| Formula | Space group | Functional | V/N [Å³ per atom] |
|---|---|---|---|
| trigonal ordered Ge₀.₅Si₀.₅C | P3m1 | LDA | 11 |
| monoclinic YSc₄N₅ | C2/m | PET-MAD-S 1.6 (machine-learned potential) | 12 |